Relaxed structures from a DFT study of Zn on Al's site at the Al core of the 30° Shockley partial in AlAs (F-43m)

They can include metastable forms and reference structures, such as a clean host or a free molecule. Learned potentials proposed many of the starting structures, and made any amorphous part.

The defect in the dipole's cell (Al287As288Zn, charge -1), relaxed in r2SCAN:
576
Lattice="21.4726 -19.6914 0.9582 20.3661 19.6914 -0.876 0 0 16.0645" pbc="T T T"
As 12.512 9.41 -0.374
Al 14.846 10.225 -0.258
Al 28.775 10.252 -0.308
As 17.217 6.138 -0.206
As 24.19 6.135 -0.165
Al 19.539 6.951 -0.169
Al 26.497 6.962 -0.214
As 19.516 9.411 -0.186
As 26.47 9.413 -0.225
Al 21.837 10.23 -0.177
As 14.872 12.694 -0.238
Al 17.206 13.508 -0.16
Al 24.161 13.515 -0.17
As 21.948 2.856 -0.084
Al 17.277 3.678 -0.138
Al 24.252 3.679 -0.1
As 21.843 12.688 -0.145
As 17.265 15.97 -0.08
As 24.193 15.971 -0.095
Al 15.187 0.398 0.027
Al 22.079 0.401 0.037
Al 19.601 16.805 -0.048
As 12.926 -0.441 0.062
Al 26.891 -2.876 0.244
Al 12.98 -2.897 0.259
As 29.336 -6.964 0.391
As 31.682 -3.615 0.394
Al 10.744 -6.252 0.466
Al 31.664 -6.102 0.485
As 10.738 -3.843 0.473
As 8.408 -7.003 0.602
Al 6.141 -2.873 0.733
Al 34.037 -2.821 0.81
As 6.213 -0.41 0.913
Al 3.957 0.425 0.961
As 41.23 -0.422 1.054
Al 38.939 0.414 1.099
As 34.183 -0.366 1.164
As 4.238 2.88 1.21
Al 6.609 3.662 1.292
As 6.656 6.134 1.38
Al 34.538 3.752 1.462
As 34.586 6.197 1.508
Al 9.003 6.92 1.549
As 32.227 3.028 1.639
Al 11.344 10.253 1.611
As 11.431 2.806 1.657
As 13.705 6.128 1.707
Al 29.947 7.03 1.675
As 29.939 9.466 1.686
Al 13.749 3.66 1.778
As 20.71 6.135 1.848
As 27.661 6.15 1.788
Al 16.033 6.947 1.787
Al 23.025 6.953 1.842
As 16.022 9.411 1.761
As 22.996 9.408 1.828
Al 18.349 10.227 1.818
Al 25.31 10.23 1.792
As 18.365 12.689 1.848
As 25.304 12.68 1.823
As 18.463 2.862 1.892
As 25.418 2.86 1.915
Al 20.775 3.677 1.912
Al 27.716 3.693 1.853
Al 20.691 13.512 1.871
As 20.74 15.971 1.95
Al 23.066 16.809 1.934
As 9.536 -0.601 2.026
As 30.065 -0.434 1.974
Al 11.717 0.368 2.033
Al 18.618 0.407 2.043
Al 25.542 0.404 2.048
As 16.326 -0.416 2.068
As 23.247 -0.424 2.062
As 18.747 -16.817 2.192
Al 21.069 -15.987 2.163
As 21.141 -13.526 2.243
As 21.078 -3.693 2.183
Al 16.432 -2.872 2.196
Al 23.39 -2.879 2.194
Al 16.529 -12.684 2.301
Al 23.468 -12.709 2.257
As 16.532 -10.233 2.328
As 23.489 -10.247 2.284
Al 18.846 -9.419 2.283
Al 25.819 -9.439 2.331
As 18.823 -6.964 2.265
As 25.808 -6.976 2.302
Al 14.183 -6.155 2.335
Al 21.137 -6.15 2.252
As 14.139 -3.703 2.274
As 28.091 -3.698 2.286
Al 30.409 -2.842 2.326
Al 32.201 0.672 2.291
Al 28.135 -6.159 2.374
As 30.495 -10.286 2.469
Al 11.899 -9.445 2.455
As 11.89 -7.01 2.476
As 32.837 -6.954 2.52
Al 9.564 -2.965 2.459
Al 7.249 -6.19 2.628
Al 35.18 -6.165 2.718
As 7.255 -3.753 2.701
As 35.235 -3.699 2.795
Al 37.591 -2.888 2.894
Al 7.519 0.382 2.907
As 2.82 -0.418 2.96
Al 0.54 0.419 3.008
As 37.801 -0.432 3.092
Al 35.508 0.38 3.157
As 7.804 2.828 3.302
As 35.662 2.856 3.425
Al 33.434 7.009 3.534
Al 10.182 3.579 3.601
As 10.179 6.073 3.586
As 12.513 9.411 3.641
Al 31.142 3.834 3.685
As 31.105 6.263 3.671
Al 12.507 6.929 3.691
Al 28.779 10.259 3.712
As 14.954 2.853 3.823
As 28.891 2.864 3.85
As 17.215 6.135 3.811
Al 19.537 6.951 3.847
Al 26.5 6.967 3.798
As 19.516 9.411 3.83
As 26.472 9.419 3.791
Al 14.847 10.225 3.758
Al 21.837 10.232 3.839
As 14.871 12.694 3.777
Al 24.166 13.517 3.846
As 21.951 2.859 3.933
Al 17.273 3.674 3.88
Al 24.254 3.682 3.914
As 24.192 6.138 3.852
As 21.845 12.691 3.87
Al 17.205 13.506 3.858
As 17.262 15.968 3.943
As 24.206 15.975 3.921
Al 28.998 0.391 4.02
Al 19.598 16.803 3.972
As 12.836 -0.435 4.104
As 19.796 -0.417 4.061
As 26.7 -0.423 4.08
Al 15.128 0.398 4.053
Al 22.091 0.404 4.058
As 22.217 -16.81 4.162
Al 17.6 -15.989 4.215
Al 24.556 -15.988 4.179
As 17.605 -3.692 4.207
As 24.575 -3.699 4.222
Al 19.908 -2.872 4.181
As 17.67 -13.527 4.292
As 24.627 -13.524 4.265
Al 19.988 -12.704 4.259
Al 26.967 -12.721 4.336
As 20.003 -10.243 4.288
Al 15.376 -9.417 4.345
Al 22.324 -9.428 4.288
As 15.353 -6.968 4.333
As 22.308 -6.968 4.268
Al 24.63 -6.158 4.296
Al 17.66 -6.146 4.274
Al 12.963 -2.887 4.277
Al 26.893 -2.874 4.261
As 13.07 -10.245 4.439
As 26.996 -10.249 4.351
As 29.343 -6.955 4.404
As 31.702 -3.594 4.394
Al 29.332 -9.437 4.454
Al 10.718 -6.178 4.484
Al 31.671 -6.09 4.493
As 10.683 -3.735 4.49
As 8.404 -6.991 4.621
Al 6.164 -2.885 4.746
Al 34.083 -2.862 4.806
As 6.309 -0.422 4.897
Al 32.286 0.674 4.891
Al 4.023 0.416 4.964
As 41.221 -0.424 5.082
Al 38.937 0.415 5.128
As 34.424 -0.447 5.205
As 4.249 2.876 5.221
Al 6.615 3.665 5.299
As 6.659 6.137 5.391
Al 34.576 3.768 5.454
As 34.601 6.208 5.519
Al 9.005 6.92 5.564
Al 11.344 10.254 5.625
As 11.412 2.801 5.676
As 32.29 3.003 5.664
As 13.7 6.122 5.724
Al 29.95 7.027 5.694
As 29.94 9.463 5.707
Al 13.74 3.651 5.798
Al 27.717 3.695 5.838
As 27.662 6.151 5.8
Al 16.029 6.943 5.804
As 16.02 9.408 5.777
As 22.994 9.409 5.844
Al 18.348 10.225 5.835
Al 25.308 10.229 5.808
As 25.301 12.679 5.842
As 18.464 2.863 5.907
As 25.421 2.861 5.929
Al 20.775 3.679 5.926
As 20.71 6.136 5.863
Al 23.024 6.954 5.856
As 18.366 12.687 5.865
Al 20.692 13.511 5.886
Al 23.068 16.811 5.948
As 30.303 -0.357 6.029
Al 18.621 0.408 6.048
As 20.742 15.971 5.965
As 16.334 -0.419 6.059
As 23.257 -0.422 6.087
Al 11.642 0.367 6.101
Al 25.553 0.406 6.07
As 18.748 -16.814 6.206
Al 21.071 -15.984 6.179
As 21.082 -3.69 6.203
Al 16.432 -2.874 6.205
Al 23.396 -2.877 6.212
As 21.142 -13.523 6.259
Al 16.541 -12.677 6.313
Al 23.469 -12.703 6.273
As 16.537 -10.227 6.345
As 23.494 -10.24 6.299
Al 18.851 -9.414 6.3
Al 25.825 -9.43 6.348
As 18.826 -6.96 6.284
As 25.822 -6.963 6.318
Al 14.184 -6.158 6.344
Al 21.14 -6.147 6.269
As 14.139 -3.708 6.279
As 28.125 -3.672 6.295
Al 30.449 -2.803 6.33
Al 28.151 -6.141 6.386
As 30.496 -10.285 6.484
Al 11.9 -9.447 6.454
As 11.89 -7.012 6.459
As 32.836 -6.952 6.533
Al 9.559 -2.973 6.563
Al 7.246 -6.192 6.651
Al 35.183 -6.178 6.741
As 7.247 -3.755 6.733
As 35.238 -3.713 6.823
Al 37.591 -2.891 6.92
As 9.584 -0.592 6.9
As 2.838 -0.415 6.953
Al 0.555 0.42 7.014
Al 7.418 0.402 6.972
As 37.808 -0.431 7.141
Al 35.544 0.447 7.189
As 7.784 2.841 7.321
As 35.684 2.897 7.441
Al 33.439 7.012 7.543
Al 10.172 3.576 7.625
As 10.175 6.071 7.604
Al 31.122 3.785 7.661
As 31.121 6.222 7.681
Al 12.503 6.929 7.707
As 12.511 9.411 7.656
Al 28.774 10.254 7.728
As 14.961 2.853 7.838
As 17.216 6.139 7.827
Al 26.496 6.962 7.812
As 19.515 9.412 7.847
As 26.469 9.413 7.806
Al 14.847 10.22 7.776
As 14.874 12.688 7.798
As 21.949 2.858 7.947
As 28.867 2.891 7.864
Al 17.275 3.679 7.894
Al 24.252 3.683 7.925
As 24.188 6.137 7.866
Al 19.537 6.953 7.863
Al 21.836 10.231 7.855
As 21.841 12.689 7.888
Al 17.208 13.504 7.876
Al 24.16 13.516 7.862
As 24.192 15.972 7.939
Al 29.055 0.447 7.987
As 17.268 15.967 7.962
Al 19.606 16.803 7.99
As 12.923 -0.442 8.094
As 19.782 -0.415 8.078
As 26.765 -0.415 8.083
Al 15.183 0.398 8.059
Al 22.082 0.403 8.073
As 22.22 -16.809 8.176
Al 17.629 -15.976 8.236
Al 24.561 -15.988 8.192
As 17.598 -3.69 8.223
As 24.593 -3.689 8.237
Al 19.903 -2.871 8.197
As 17.678 -13.517 8.309
As 24.629 -13.524 8.278
Al 19.996 -12.697 8.276
As 20.01 -10.238 8.304
Al 22.33 -9.422 8.305
As 22.316 -6.962 8.283
Al 24.64 -6.15 8.311
Al 17.655 -6.144 8.29
Al 12.978 -2.897 8.291
Al 26.917 -2.871 8.271
Al 26.97 -12.725 8.351
As 26.996 -10.252 8.367
Al 15.372 -9.416 8.361
As 15.347 -6.966 8.351
As 29.34 -6.957 8.42
As 31.687 -3.609 8.412
As 13.061 -10.238 8.454
Al 29.331 -9.439 8.47
Al 10.743 -6.251 8.498
Al 31.669 -6.106 8.512
As 10.736 -3.843 8.505
As 8.407 -7.002 8.637
Al 6.14 -2.871 8.766
Al 34.052 -2.895 8.82
As 6.212 -0.409 8.947
Al 3.956 0.425 8.998
As 41.249 -0.424 9.101
As 34.327 -0.429 9.151
Al 38.967 0.419 9.153
As 4.236 2.881 9.243
Al 6.608 3.662 9.324
As 6.655 6.135 9.412
Al 34.604 3.773 9.48
As 34.595 6.21 9.535
Al 32.265 0.668 9.609
Al 9.003 6.92 9.581
Al 11.344 10.251 9.643
As 11.43 2.806 9.689
As 32.275 3.047 9.693
As 13.704 6.129 9.739
Al 29.953 7.016 9.701
As 29.942 9.455 9.716
Al 13.749 3.661 9.811
As 27.661 6.155 9.816
Al 16.032 6.947 9.822
As 16.021 9.411 9.797
Al 25.308 10.23 9.823
As 18.461 2.862 9.922
As 25.415 2.86 9.94
Al 20.772 3.679 9.941
Al 27.704 3.702 9.873
As 20.708 6.136 9.879
Al 23.022 6.954 9.873
As 22.994 9.409 9.86
Al 18.348 10.227 9.853
As 18.365 12.688 9.885
As 25.303 12.68 9.855
Al 20.691 13.511 9.906
As 20.74 15.97 9.988
Al 23.066 16.808 9.97
As 9.535 -0.601 10.058
As 16.323 -0.417 10.099
As 23.27 -0.42 10.087
As 30.188 -0.407 10.092
Al 11.715 0.368 10.065
Al 18.613 0.407 10.073
Al 25.571 0.407 10.07
As 18.757 -16.811 10.23
Al 21.079 -15.983 10.199
As 21.085 -3.689 10.214
Al 16.431 -2.872 10.227
Al 23.399 -2.876 10.224
As 21.146 -13.522 10.277
Al 16.542 -12.678 10.332
Al 23.473 -12.705 10.29
As 23.495 -10.241 10.316
Al 18.851 -9.415 10.315
As 18.827 -6.96 10.297
As 25.819 -6.965 10.335
Al 21.142 -6.146 10.283
As 14.138 -3.705 10.306
As 28.119 -3.678 10.32
As 16.536 -10.228 10.359
Al 25.825 -9.432 10.364
Al 14.182 -6.156 10.366
Al 28.149 -6.149 10.408
Al 30.458 -2.868 10.381
As 30.494 -10.286 10.501
Al 11.9 -9.448 10.485
As 11.889 -7.013 10.507
Al 9.564 -2.964 10.492
As 32.835 -6.955 10.553
Al 7.248 -6.188 10.661
As 7.255 -3.751 10.734
Al 35.179 -6.173 10.754
As 35.228 -3.706 10.837
Al 37.584 -2.891 10.93
Al 7.519 0.383 10.94
As 2.822 -0.419 11
As 37.772 -0.426 11.126
Al 0.542 0.419 11.055
Al 35.5 0.445 11.222
As 7.804 2.828 11.334
As 35.671 2.897 11.474
Al 10.182 3.579 11.634
As 10.179 6.073 11.618
Al 33.439 7.005 11.571
As 31.114 6.235 11.694
Al 12.507 6.93 11.724
As 12.512 9.412 11.674
Al 28.78 10.257 11.739
Al 31.1 3.804 11.75
As 17.215 6.135 11.844
Al 26.496 6.969 11.829
As 26.472 9.42 11.821
Al 14.845 10.229 11.794
As 14.866 12.699 11.818
As 14.954 2.853 11.855
As 28.851 2.883 11.886
Al 17.273 3.674 11.912
Al 24.248 3.684 11.941
As 24.19 6.139 11.88
Al 19.536 6.95 11.881
As 19.516 9.41 11.863
Al 21.837 10.23 11.872
As 21.846 12.689 11.904
Al 17.202 13.51 11.892
Al 24.166 13.516 11.878
As 21.947 2.858 11.959
As 17.254 15.973 11.98
As 24.208 15.974 11.954
Al 19.592 16.803 12.006
As 12.835 -0.435 12.136
As 19.794 -0.418 12.085
As 26.725 -0.423 12.101
Al 15.127 0.398 12.085
Al 22.089 0.403 12.076
Al 29.007 0.439 12.105
As 22.218 -16.81 12.2
Al 24.557 -15.988 12.215
As 17.605 -3.693 12.237
Al 19.908 -2.873 12.21
Al 17.62 -15.977 12.256
As 17.674 -13.518 12.328
As 24.626 -13.524 12.299
Al 19.993 -12.699 12.293
As 20.006 -10.239 12.32
Al 22.327 -9.425 12.32
As 22.311 -6.965 12.299
Al 24.634 -6.156 12.329
Al 17.659 -6.147 12.305
As 24.583 -3.695 12.253
Al 12.963 -2.887 12.309
Al 26.904 -2.877 12.298
Al 26.967 -12.722 12.368
As 26.994 -10.252 12.384
Al 15.375 -9.419 12.378
As 15.352 -6.969 12.365
As 29.338 -6.961 12.44
As 13.068 -10.25 12.47
Al 29.33 -9.442 12.487
Al 10.718 -6.179 12.516
Al 31.667 -6.107 12.535
As 10.683 -3.736 12.522
As 31.694 -3.616 12.453
As 8.405 -6.994 12.65
Al 6.165 -2.885 12.779
Al 34.062 -2.854 12.844
As 6.313 -0.423 12.93
Al 4.027 0.416 12.999
As 41.196 -0.422 13.118
As 34.289 -0.417 13.152
Al 38.903 0.413 13.176
As 4.251 2.876 13.255
Al 6.616 3.664 13.332
As 6.659 6.136 13.423
Al 34.558 3.781 13.513
As 34.598 6.219 13.56
Al 9.005 6.919 13.596
Zn 32.234 0.664 13.675
As 11.412 2.8 13.709
As 32.266 3.036 13.709
Al 29.952 7.02 13.724
As 29.941 9.458 13.731
Al 11.344 10.252 13.66
Al 13.741 3.651 13.831
As 13.7 6.122 13.757
As 27.657 6.159 13.831
Al 16.029 6.943 13.837
As 16.02 9.409 13.81
Al 25.309 10.228 13.841
As 18.465 2.861 13.938
Al 27.691 3.707 13.895
As 20.711 6.134 13.895
Al 23.025 6.952 13.89
As 22.995 9.407 13.876
Al 18.348 10.225 13.867
As 18.366 12.687 13.896
As 25.303 12.678 13.874
Al 20.692 13.511 13.918
As 25.404 2.859 13.956
Al 20.776 3.677 13.958
As 20.742 15.971 13.996
Al 23.068 16.81 13.979
As 16.335 -0.42 14.09
As 23.241 -0.425 14.102
As 30.173 -0.418 14.108
Al 11.643 0.367 14.134
Al 18.623 0.406 14.076
Al 25.532 0.403 14.086
As 18.742 -16.817 14.249
Al 21.067 -15.987 14.217
As 21.079 -3.692 14.232
Al 16.432 -2.874 14.236
Al 23.391 -2.88 14.241
As 21.138 -13.525 14.294
Al 23.466 -12.707 14.307
As 23.489 -10.245 14.332
Al 18.849 -9.414 14.333
As 18.824 -6.96 14.316
Al 21.138 -6.148 14.301
As 14.139 -3.708 14.31
As 28.101 -3.697 14.338
Al 16.54 -12.674 14.352
As 16.536 -10.225 14.379
Al 25.819 -9.438 14.381
As 25.81 -6.975 14.352
Al 14.184 -6.159 14.376
Al 28.138 -6.159 14.425
Al 30.423 -2.843 14.395
As 30.495 -10.287 14.517
Al 11.899 -9.449 14.487
As 11.89 -7.014 14.491
As 32.834 -6.957 14.573
Al 9.56 -2.973 14.595
Al 7.248 -6.193 14.682
Al 35.173 -6.157 14.777
As 7.249 -3.756 14.765
As 35.213 -3.688 14.869
As 9.587 -0.592 14.938
Al 37.569 -2.881 14.953
As 2.834 -0.415 14.982
Al 0.549 0.418 15.042
Al 7.421 0.402 15.005
As 37.716 -0.418 15.166
Al 35.413 0.433 15.232
As 7.785 2.841 15.353
As 35.652 2.886 15.487
As 10.175 6.071 15.636
Al 33.428 7.012 15.589
Al 10.174 3.576 15.657
Al 31.099 3.798 15.716
As 31.105 6.237 15.719
Al 12.504 6.929 15.74
As 14.963 2.852 15.87
As 28.844 2.884 15.892
Al 28.956 0.43 16.033
As 19.78 -0.417 16.108
As 26.679 -0.425 16.109
As 22.22 -16.812 16.21
Al 24.56 -15.99 16.225
Al 19.902 -2.872 16.228
Al 17.599 -15.985 16.272
As 17.669 -13.524 16.345
As 24.627 -13.527 16.311
Al 19.987 -12.704 16.31
As 20.003 -10.244 16.337
Al 22.324 -9.429 16.338
As 22.307 -6.97 16.316
Al 24.628 -6.16 16.345
Al 17.654 -6.145 16.322
As 17.597 -3.691 16.255
As 24.573 -3.7 16.269
Al 26.968 -12.728 16.384
As 26.993 -10.257 16.4
Al 15.369 -9.416 16.396
As 15.345 -6.966 16.383
As 13.058 -10.236 16.489
Al 29.328 -9.443 16.503
